Relaxed structures from a DFT study of these cases:
- N on O's site with added H near the interface of amorphous Al2O3 on ZnO(11-20)
- N on O's site near the interface of amorphous Al2O3 on ZnO(11-20)

They can include metastable forms and reference structures, such as a clean host or a free molecule. Learned potentials proposed many of the starting structures, and made any amorphous part.

A periodic cell (Al50NO138Zn64, charge +4, net moment 1 μB), relaxed in r2SCAN:
253
Lattice="11.2082 0 0 0 10.4233 0 0 0 24.4161" pbc="T T T"
Zn 7.518 2.709 0.207
O 3.902 7.17 0.502
O 9.655 1.777 0.554
Zn 3.795 5.167 0.576
O 7.538 10.061 0.598
Zn 9.526 10.242 0.576
Zn 1.827 2.623 0.735
O 7.532 4.595 0.705
O 3.756 2.114 0.819
O 1.83 4.626 0.757
O 9.427 7.299 0.847
Zn 1.966 7.939 0.769
Zn 7.598 7.951 0.817
O 1.976 9.838 0.792
Zn 3.721 0.106 0.9
Zn 9.27 5.27 0.946
O 6.681 2.099 2.2
Zn 10.31 2.554 2.226
Zn 6.597 5.216 2.223
Zn 4.781 7.822 2.218
Zn 0.992 0.01 2.31
Zn 6.689 0.153 2.281
O 4.691 4.673 2.267
O 6.633 7.21 2.35
O 4.845 9.811 2.314
O 10.346 9.802 2.344
O 1.003 1.995 2.357
Zn 4.844 2.708 2.365
O 10.38 4.546 2.382
O 1.087 7.2 2.431
Zn 10.45 7.846 2.413
Zn 1.013 5.246 2.459
Zn 7.586 2.676 3.811
Zn 3.851 0.019 3.882
Zn 9.439 0.025 3.935
O 3.869 2 3.941
O 9.437 1.999 3.927
Zn 1.989 2.596 3.935
O 7.553 4.643 3.927
Zn 3.842 5.26 3.921
O 3.884 7.235 3.906
Zn 7.587 7.832 3.904
O 7.577 9.812 3.902
O 2.003 4.572 4.007
Zn 9.431 5.207 3.974
O 9.447 7.189 4.008
Zn 2.023 7.871 3.988
O 1.982 9.838 3.97
Zn 1.005 0.015 5.533
Zn 6.639 0.068 5.451
O 6.671 2.029 5.518
Zn 10.407 2.621 5.499
Zn 4.798 2.659 5.52
Zn 6.654 5.247 5.521
Zn 10.452 7.814 5.548
Zn 4.794 7.851 5.515
O 4.801 9.82 5.514
O 1.056 1.986 5.593
O 4.793 4.632 5.569
O 10.4 4.593 5.596
Zn 1.066 5.198 5.595
O 1.086 7.177 5.61
O 6.663 7.228 5.613
O 10.353 9.789 5.598
Zn 7.789 7.993 6.916
Zn 3.75 0.053 6.996
Zn 7.679 2.605 7.054
Zn 9.51 0.029 7.222
O 3.872 2.017 7.167
O 9.515 1.986 7.194
Zn 1.982 2.614 7.186
O 2.014 4.582 7.231
O 7.628 4.606 7.155
Zn 3.866 5.213 7.176
Zn 9.515 5.202 7.215
O 3.915 7.195 7.196
O 9.481 7.191 7.227
Zn 2.011 7.796 7.196
O 1.936 9.771 7.164
O 7.596 9.885 7.165
Zn 6.497 0.165 8.569
O 4.684 9.858 8.618
O 6.729 2.093 8.82
Zn 10.48 2.54 8.79
Zn 4.758 2.59 8.781
O 10.452 4.507 8.818
Zn 6.684 4.742 8.772
Zn 10.46 7.784 8.801
Zn 4.62 7.895 8.821
Zn 1.092 10.383 8.793
O 1.141 1.934 8.879
O 4.796 4.585 8.853
Zn 1.115 5.165 8.858
O 1.116 7.152 8.856
O 10.388 9.768 8.894
O 6.626 8.029 9.647
Zn 3.813 0.026 10.249
N 6.655 9.249 10.217
O 7.638 4.743 10.426
O 9.657 7.027 10.412
O 2.042 9.71 10.399
O 4.002 1.936 10.471
O 9.566 1.857 10.471
Zn 7.717 2.526 10.462
Zn 2.097 2.561 10.484
O 2.036 4.537 10.491
Zn 9.669 4.991 10.516
Zn 3.903 5.12 10.53
O 3.929 7.106 10.458
Zn 2.056 7.732 10.454
Zn 9.915 10.372 10.648
Zn 7.828 6.945 10.859
O 5.629 9.383 11.154
O 6.791 1.799 12.082
Zn 10.685 2.365 12.074
O 10.598 4.315 12.089
Zn 4.928 7.543 12.089
Zn 10.532 7.584 12.092
O 1.351 1.776 12.15
Zn 4.862 2.478 12.183
O 4.828 4.492 12.219
Zn 1.194 5.114 12.22
O 1.268 7.161 12.225
O 10.62 9.568 12.241
Zn 1.319 10.239 12.19
Zn 6.696 4.967 12.301
O 6.741 6.956 12.477
Zn 6.597 10.304 12.618
O 8.115 4.048 13.083
O 9.248 6.441 13.081
O 8.117 9.248 13.093
O 2.902 9.367 13.119
O 9.363 1.478 13.409
O 3.701 1.611 13.47
Al 7.832 2.4 13.46
O 2.429 4.214 13.451
O 3.774 6.776 13.466
Al 2.325 7.759 13.562
Al 9.732 4.793 13.667
Al 8.025 7.564 13.721
Al 2.168 2.458 13.768
Al 3.95 5.043 13.824
Al 9.612 9.91 13.946
Al 3.821 0.019 14.192
O 0.542 2.882 14.333
O 5.554 10.079 14.293
O 0.191 5.564 14.375
O 11.179 0.225 14.617
O 6.789 1.987 14.792
O 9.767 8.243 14.797
Al 10.414 1.909 14.869
O 4.927 4.206 14.986
O 1.322 8.135 15.017
O 9.527 3.668 15.104
Al 11.066 7.098 15.173
Al 1.304 4.357 15.287
O 7.466 7.204 15.338
Al 6.83 0.287 15.409
O 8.593 0.026 15.487
O 2.674 0.188 15.594
O 2.506 2.875 15.742
O 2.804 5.489 15.712
Al 1.049 9.817 15.728
Al 6.138 3.193 15.946
O 4.946 7.732 16.309
O 6.952 4.777 16.382
Al 3.699 4.051 16.495
Al 6.243 6.428 16.504
O 10.232 1.791 16.631
Al 8.771 7.528 16.559
O 10.31 6.613 16.68
Al 10.075 3.55 16.793
Al 3.231 1.446 16.898
O 4.701 2.532 16.874
O 0.441 4.363 16.89
Al 3.5 6.741 16.992
O 6.331 10.386 17.029
Al 9.517 0.153 17.098
O 0.019 9.742 17.191
O 7.277 2.549 17.311
O 4.723 5.445 17.449
O 1.808 6.827 17.724
O 8.912 8.879 17.709
Al 5.062 9.062 17.677
O 7.399 6.916 17.815
O 3.93 10.409 17.85
Al 7.528 4.198 17.927
Al 0.261 5.924 18.001
O 9.273 4.369 18.155
Al 7.01 1.118 18.276
O 2.122 1.502 18.362
O 2.983 3.962 18.354
O 3.979 7.823 18.498
O 8.7 0.729 18.624
Al 11.127 9.008 18.846
Al 7.694 8.288 18.909
Al 1.429 3.032 19.002
Al 4.566 4.516 18.999
O 10.733 7.272 19.133
Al 2.836 0.104 19.218
O 6.31 4.127 19.216
Al 2.424 7.653 19.185
O 6.205 9.222 19.169
O 1.658 9.214 19.306
O 10.947 2.406 19.389
O 0.586 4.747 19.419
Al 10.053 3.944 19.776
O 6.301 1.478 19.95
Al 9.722 1.265 20.076
O 10.416 9.946 20.163
O 8.675 2.801 20.262
O 2.143 6.673 20.526
O 8.182 7.768 20.498
Al 5.719 10.292 20.519
Al 7.003 3.113 20.567
O 4.088 4.793 20.667
Al 2.199 4.875 20.749
Al 9.81 6.98 20.655
O 3.92 10.307 20.666
O 1.94 3.062 20.76
O 9.552 5.237 20.908
O 6.835 4.414 21.774
O 11.021 7.688 21.778
O 10.114 1.168 21.938
O 6.659 9.66 21.862
Al 10.875 9.926 21.945
O 1.376 0.199 21.975
Al 5.222 5.109 22.029
Al 1.672 2.006 22.131
O 5.421 6.867 22.102
Al 7.085 7.793 22.119
Al 1.562 7.143 22.185
Al 3.115 10.133 22.348
O 1.766 5.3 22.403
Al 8.653 4.959 22.499
O 2.897 8.299 22.553
O 3.296 1.588 22.702
O 8.471 6.8 22.763
O 8.749 3.294 23.038
Al 10.102 2.278 23.323
O 0.663 2.787 23.412
O 4.563 4.196 23.427
Al 4.554 7.932 23.399
O 10.15 9.252 23.449
O 6.112 1.59 23.618
Al 4.542 2.42 23.646
O 10.254 5.319 23.614
Al 10.185 7.399 23.568
O 4.506 9.822 23.566
Al 6.346 10.171 23.615
Al 0.788 5.109 23.811
O 6.362 8.236 23.808
O 0.822 7.009 23.941

A periodic cell (Al50NO138Zn64, charge +3, net moment 2 μB), relaxed in HSE06:
253
Lattice="11.2082 0 0 0 10.4233 0 0 0 24.4161" pbc="T T T"
Zn 7.543 2.694 0.214
O 3.94 7.154 0.492
O 9.641 1.744 0.567
Zn 3.824 5.15 0.599
O 7.554 10.034 0.593
Zn 9.54 10.208 0.574
O 1.854 4.623 0.743
O 7.565 4.579 0.713
O 3.768 2.077 0.83
Zn 1.847 2.614 0.765
O 9.463 7.28 0.823
Zn 1.996 7.912 0.757
Zn 7.623 7.917 0.809
O 2.001 9.808 0.799
Zn 3.744 0.07 0.896
Zn 9.312 5.247 0.912
O 6.685 2.067 2.224
Zn 10.321 2.521 2.237
Zn 6.624 5.181 2.236
Zn 4.815 7.793 2.228
Zn 6.703 0.121 2.276
O 4.713 4.641 2.284
O 6.665 7.182 2.343
O 4.855 9.783 2.32
O 10.371 9.77 2.336
Zn 1.016 10.403 2.314
O 1.014 1.968 2.372
Zn 4.851 2.674 2.379
O 10.391 4.517 2.37
Zn 1.02 5.221 2.447
O 1.105 7.173 2.413
Zn 10.464 7.814 2.408
Zn 7.588 2.619 3.847
O 9.446 1.958 3.929
O 7.564 4.587 3.933
Zn 3.85 5.221 3.931
O 3.886 7.198 3.895
Zn 7.601 7.787 3.937
O 7.594 9.774 3.887
Zn 3.87 10.401 3.9
Zn 9.452 10.405 3.926
O 3.872 1.962 3.955
Zn 1.995 2.57 3.95
O 2.001 4.549 4.004
Zn 9.437 5.163 3.971
O 9.467 7.145 3.989
Zn 2.023 7.83 3.99
O 1.999 9.801 3.976
O 6.678 1.949 5.545
Zn 4.812 2.59 5.543
Zn 10.394 2.569 5.519
Zn 6.657 5.194 5.527
Zn 4.81 7.789 5.511
O 4.813 9.768 5.531
Zn 1.018 10.4 5.534
Zn 6.676 10.398 5.468
O 1.054 1.95 5.593
O 10.399 4.543 5.6
O 4.789 4.567 5.57
Zn 1.053 5.178 5.59
O 1.067 7.156 5.609
O 6.672 7.172 5.594
Zn 10.406 7.778 5.569
O 10.37 9.761 5.591
Zn 3.784 10.405 7.028
Zn 7.636 2.584 7.111
O 9.486 1.931 7.201
O 3.874 1.952 7.202
Zn 1.998 2.583 7.168
O 7.611 4.547 7.161
O 1.996 4.553 7.234
Zn 3.857 5.18 7.165
Zn 9.485 5.16 7.204
O 9.484 7.143 7.226
O 3.877 7.157 7.171
Zn 2.006 7.771 7.191
Zn 7.622 7.754 7.179
O 7.601 9.741 7.16
O 1.949 9.752 7.18
Zn 9.463 10.385 7.195
Zn 6.502 0.048 8.51
Zn 6.677 5.124 8.748
Zn 4.826 7.759 8.747
O 4.715 9.752 8.675
O 1.098 1.93 8.846
O 6.699 1.938 8.812
Zn 4.832 2.613 8.765
Zn 10.43 2.555 8.775
O 4.797 4.567 8.836
Zn 1.077 5.166 8.838
Zn 10.44 7.742 8.793
Zn 1.038 10.378 8.759
O 10.42 4.522 8.858
O 6.694 7.121 8.86
O 1.104 7.152 8.874
O 10.365 9.732 8.889
Zn 3.732 0.096 10.122
O 9.521 1.829 10.45
Zn 7.656 2.507 10.414
Zn 2.075 2.618 10.384
O 7.634 4.505 10.362
O 3.963 7.148 10.44
O 9.546 7.111 10.448
Zn 2.089 7.761 10.424
O 2.009 9.737 10.389
O 3.975 1.972 10.464
O 2.014 4.583 10.487
Zn 3.891 5.127 10.466
Zn 9.531 5.073 10.509
Zn 7.662 7.44 10.482
N 6.814 9.498 10.467
Zn 9.888 10.368 10.619
O 5.795 9.568 11.194
O 1.242 1.813 12.028
Zn 10.564 2.431 12.005
O 10.549 4.382 12.09
Zn 6.783 5.011 12.075
Zn 4.917 7.402 12.069
Zn 10.504 7.628 12.09
O 6.786 1.892 12.174
Zn 4.853 2.548 12.174
O 4.868 4.579 12.18
Zn 1.159 5.178 12.224
O 1.272 7.231 12.236
O 10.593 9.616 12.247
Zn 1.296 10.253 12.167
O 6.785 7.035 12.283
Zn 6.637 0.036 12.804
O 8.115 9.282 13.142
O 8.079 4.181 13.158
O 9.292 6.535 13.209
O 2.887 9.44 13.151
O 2.467 4.213 13.339
O 9.35 1.539 13.439
O 3.623 1.668 13.44
Al 2.078 2.503 13.482
Al 7.848 2.528 13.537
O 3.783 6.803 13.486
Al 7.935 7.574 13.601
Al 2.352 7.816 13.564
Al 9.732 4.856 13.685
Al 3.954 5.048 13.778
Al 9.63 9.964 13.947
Al 3.758 0.116 14.245
O 0.631 2.878 14.372
O 0.256 5.555 14.365
O 5.503 10.19 14.386
O 11.184 0.286 14.62
O 9.965 8.363 14.84
O 6.838 2.037 14.874
Al 10.446 1.965 14.872
O 4.915 4.147 14.919
O 1.404 8.176 15.048
O 9.549 3.678 15.075
Al 11.189 7.091 15.163
O 7.543 7.364 15.324
Al 1.305 4.317 15.378
Al 6.814 0.349 15.495
O 8.562 10.408 15.513
O 2.63 0.277 15.648
O 2.822 5.518 15.639
Al 1.023 9.858 15.746
O 2.468 2.994 16.02
Al 6.177 3.252 16.011
O 6.886 4.891 16.273
O 4.995 7.74 16.334
Al 8.998 7.803 16.298
Al 3.79 4.112 16.367
Al 6.342 6.565 16.441
O 10.163 1.814 16.613
O 10.331 6.682 16.631
Al 9.958 3.568 16.82
O 0.325 4.397 16.87
Al 3.194 1.551 16.981
O 4.705 2.635 16.968
Al 3.482 6.73 16.992
O 6.318 0.108 17.116
Al 9.471 0.189 17.122
O 11.153 9.754 17.207
O 7.317 2.776 17.371
O 4.566 5.365 17.493
O 1.76 6.797 17.686
O 8.752 8.839 17.673
Al 5.026 9.105 17.711
O 3.905 0.034 17.861
Al 7.448 4.618 17.949
Al 0.189 5.91 18
O 7.254 6.642 17.984
O 9.21 4.471 18.156
Al 7.044 1.307 18.282
O 3.898 7.855 18.427
O 2.142 1.565 18.477
O 8.686 0.751 18.628
O 2.821 4.122 18.873
Al 7.63 8.135 18.888
Al 11.13 9.03 18.875
Al 1.341 3.05 19.14
Al 4.527 4.518 19.091
O 10.707 7.308 19.116
Al 2.364 7.622 19.144
O 6.284 4.199 19.248
O 6.166 9.121 19.16
Al 2.836 0.117 19.25
O 1.655 9.216 19.294
O 10.875 2.4 19.35
O 0.418 4.746 19.397
Al 9.991 3.962 19.753
O 6.299 1.5 19.943
Al 9.708 1.275 20.103
O 10.405 9.96 20.173
O 8.66 2.793 20.29
Al 6.997 3.159 20.546
O 2.181 6.622 20.482
O 8.182 7.75 20.492
Al 5.753 10.276 20.48
Al 2.343 4.8 20.709
Al 9.815 6.973 20.656
O 3.949 10.297 20.659
O 4.2 4.739 20.813
O 1.78 3.045 20.893
O 9.501 5.245 20.897
O 11.055 7.673 21.75
O 6.896 4.398 21.817
O 6.673 9.653 21.84
Al 10.894 9.911 21.948
O 1.402 0.148 21.99
O 10.154 1.165 21.954
Al 5.305 5.084 22.129
O 5.474 6.841 22.131
Al 1.613 7.105 22.139
Al 7.114 7.784 22.114
Al 1.657 1.946 22.209
Al 3.152 10.102 22.339
O 1.839 5.286 22.378
Al 8.682 4.949 22.498
O 2.948 8.268 22.516
O 3.312 1.557 22.714
O 8.506 6.799 22.758
O 8.809 3.302 23.072
Al 10.127 2.256 23.356
Al 4.588 7.913 23.391
O 10.172 9.229 23.435
O 0.68 2.711 23.499
O 4.641 4.156 23.504
Al 10.225 7.379 23.548
O 6.131 1.561 23.632
O 10.31 5.325 23.585
O 4.53 9.797 23.561
Al 6.37 10.15 23.605
Al 4.56 2.381 23.666
Al 0.848 5.126 23.778
O 6.396 8.236 23.793
O 0.869 7.006 23.899

A periodic cell (Al50NO138Zn64, charge +2, net moment 1 μB), relaxed in HSE06:
253
Lattice="11.2082 0 0 0 10.4233 0 0 0 24.4161" pbc="T T T"
Zn 7.54 2.703 0.233
O 3.938 7.164 0.493
O 9.639 1.752 0.568
Zn 3.823 5.16 0.603
O 7.546 10.046 0.602
Zn 9.534 10.216 0.582
O 1.851 4.635 0.742
O 7.558 4.596 0.712
O 3.764 2.088 0.826
Zn 1.842 2.626 0.768
O 9.46 7.294 0.824
Zn 1.992 7.923 0.767
Zn 7.619 7.932 0.819
O 1.992 9.82 0.8
Zn 3.735 0.081 0.901
Zn 9.307 5.26 0.916
O 6.687 2.077 2.214
Zn 10.316 2.528 2.245
Zn 6.624 5.191 2.247
Zn 4.811 7.803 2.24
Zn 6.698 0.128 2.3
O 4.711 4.649 2.282
O 6.664 7.194 2.349
O 4.849 9.792 2.317
O 10.359 9.78 2.342
Zn 1.008 10.411 2.324
O 1.009 1.976 2.369
Zn 4.851 2.681 2.381
O 10.385 4.527 2.368
O 1.1 7.183 2.414
Zn 10.457 7.823 2.42
Zn 1.014 5.229 2.454
O 3.867 1.966 3.942
O 9.441 1.962 3.926
Zn 7.579 2.619 3.859
O 7.558 4.592 3.933
Zn 3.847 5.224 3.939
O 3.88 7.201 3.892
O 7.578 9.784 3.913
Zn 3.864 10.403 3.911
Zn 9.438 10.408 3.944
Zn 1.99 2.572 3.957
O 1.995 4.553 4.002
Zn 9.431 5.167 3.981
O 9.46 7.151 3.992
Zn 2.016 7.834 4.002
Zn 7.592 7.797 3.958
O 1.987 9.805 3.973
O 6.673 1.945 5.532
Zn 4.809 2.584 5.543
Zn 10.382 2.567 5.531
Zn 6.657 5.191 5.545
Zn 4.803 7.785 5.526
O 4.802 9.762 5.52
Zn 1.007 10.396 5.547
Zn 6.669 10.387 5.537
O 1.043 1.948 5.584
O 10.393 4.543 5.599
O 4.787 4.562 5.559
Zn 1.048 5.176 5.599
O 1.058 7.155 5.607
O 6.67 7.172 5.601
Zn 10.396 7.778 5.586
O 10.354 9.761 5.597
Zn 3.789 10.397 7.047
Zn 7.616 2.553 7.128
O 9.482 1.922 7.2
O 3.86 1.95 7.177
Zn 1.988 2.571 7.169
O 1.989 4.543 7.229
O 7.609 4.525 7.159
Zn 3.86 5.155 7.175
Zn 9.473 5.152 7.214
O 3.866 7.13 7.162
O 9.477 7.136 7.229
Zn 2.004 7.76 7.202
Zn 7.605 7.757 7.211
O 1.939 9.739 7.169
O 7.583 9.746 7.214
Zn 9.448 10.372 7.22
O 4.689 9.718 8.635
Zn 4.836 7.744 8.74
Zn 6.549 10.385 8.726
O 1.091 1.915 8.838
O 6.694 1.913 8.794
Zn 10.427 2.547 8.777
Zn 4.831 2.561 8.758
O 4.801 4.524 8.82
Zn 1.079 5.147 8.848
Zn 6.682 5.116 8.763
Zn 10.422 7.725 8.814
Zn 1.08 10.359 8.783
O 10.416 4.516 8.86
O 1.09 7.135 8.877
O 6.699 7.087 8.86
O 10.386 9.719 8.894
Zn 3.873 10.396 10.241
O 9.524 1.81 10.445
O 3.98 1.913 10.45
Zn 7.647 2.473 10.391
Zn 2.106 2.572 10.367
O 7.639 4.455 10.354
Zn 3.909 5.117 10.45
O 3.956 7.108 10.422
Zn 2.101 7.745 10.416
O 2.049 9.722 10.4
O 2.027 4.546 10.48
Zn 9.501 5.09 10.5
O 9.504 7.112 10.463
Zn 7.628 7.633 10.522
N 6.719 9.414 10.482
Zn 9.891 10.352 10.617
O 5.567 9.469 11.255
O 1.24 1.809 12.022
Zn 10.566 2.437 11.985
Zn 6.804 5.019 12.05
Zn 4.94 7.572 12.03
O 6.789 1.834 12.147
Zn 4.865 2.494 12.13
O 10.552 4.387 12.081
O 4.895 4.512 12.133
Zn 10.494 7.615 12.087
Zn 1.171 5.166 12.204
O 1.267 7.218 12.234
O 10.596 9.607 12.248
Zn 1.306 10.242 12.152
O 6.769 6.985 12.341
Zn 6.607 10.357 12.694
O 8.088 4.148 13.144
O 8.118 9.263 13.172
O 2.891 9.427 13.154
O 2.487 4.222 13.336
O 9.305 6.533 13.253
O 9.36 1.537 13.436
O 3.623 1.666 13.435
O 3.81 6.791 13.426
Al 2.084 2.511 13.462
Al 7.832 2.489 13.488
Al 7.918 7.55 13.607
Al 2.372 7.79 13.551
Al 9.733 4.843 13.679
Al 4.015 5.034 13.674
Al 9.638 9.965 13.941
Al 3.766 0.112 14.232
O 0.649 2.883 14.373
O 0.272 5.548 14.366
O 5.508 10.186 14.364
O 11.193 0.295 14.617
O 6.846 2.04 14.859
Al 10.455 1.975 14.864
O 4.927 4.179 14.894
O 10.001 8.383 14.854
O 1.425 8.167 15.044
O 9.572 3.691 15.082
Al 11.201 7.087 15.148
O 7.562 7.376 15.347
Al 1.319 4.332 15.378
Al 6.821 0.342 15.454
O 8.574 10.412 15.516
O 2.641 0.278 15.648
O 2.804 5.542 15.67
Al 1.032 9.853 15.729
O 2.48 3.012 16.024
Al 6.191 3.261 15.986
Al 3.805 4.14 16.328
O 6.889 4.901 16.27
O 5.002 7.749 16.334
Al 9.026 7.824 16.291
Al 6.351 6.577 16.444
O 10.177 1.823 16.611
O 10.349 6.69 16.63
Al 9.973 3.578 16.817
O 4.716 2.656 16.944
O 0.342 4.401 16.885
Al 3.203 1.571 16.966
Al 3.476 6.739 16.989
O 6.327 0.109 17.087
Al 9.484 0.202 17.111
O 11.165 9.763 17.204
O 7.321 2.783 17.362
O 4.566 5.376 17.493
O 1.76 6.818 17.705
O 8.768 8.839 17.682
Al 5.035 9.121 17.694
O 3.923 0.058 17.861
Al 7.447 4.62 17.942
Al 0.198 5.922 17.999
O 7.243 6.639 18.001
O 9.211 4.475 18.155
Al 7.046 1.307 18.258
O 3.901 7.878 18.423
O 2.152 1.584 18.472
O 8.691 0.762 18.619
O 2.815 4.144 18.892
Al 7.634 8.138 18.884
Al 11.133 9.04 18.868
Al 1.342 3.065 19.134
Al 4.525 4.53 19.084
O 10.709 7.319 19.12
Al 2.844 0.133 19.24
O 6.282 4.2 19.243
Al 2.374 7.643 19.15
O 6.174 9.135 19.151
O 10.877 2.411 19.349
O 1.659 9.235 19.298
O 0.416 4.762 19.407
Al 9.991 3.973 19.751
O 6.305 1.504 19.928
Al 9.709 1.285 20.095
O 10.408 9.97 20.171
O 8.663 2.801 20.293
Al 6.997 3.163 20.536
O 2.188 6.639 20.487
O 8.182 7.763 20.495
Al 5.756 10.284 20.47
Al 2.342 4.812 20.704
Al 9.816 6.983 20.654
O 3.951 10.309 20.657
O 4.204 4.752 20.812
O 1.775 3.053 20.894
O 9.497 5.255 20.899
O 6.896 4.402 21.811
O 11.053 7.682 21.753
O 6.669 9.664 21.84
Al 10.891 9.922 21.947
O 1.4 0.157 21.996
O 10.151 1.175 21.952
Al 5.307 5.092 22.127
O 5.475 6.85 22.135
Al 1.613 7.117 22.139
Al 7.115 7.796 22.115
Al 1.655 1.956 22.209
Al 3.153 10.113 22.337
O 1.834 5.297 22.376
Al 8.679 4.958 22.499
O 2.949 8.28 22.516
O 3.312 1.568 22.709
O 8.502 6.807 22.761
O 8.808 3.313 23.079
Al 10.124 2.263 23.358
Al 4.588 7.925 23.394
O 10.165 9.241 23.433
O 0.678 2.716 23.5
O 4.64 4.166 23.502
Al 10.222 7.39 23.549
O 6.13 1.572 23.629
O 10.309 5.339 23.587
O 4.527 9.808 23.563
Al 6.367 10.162 23.609
Al 4.559 2.391 23.665
Al 0.847 5.142 23.78
O 6.397 8.249 23.794
O 0.87 7.021 23.899
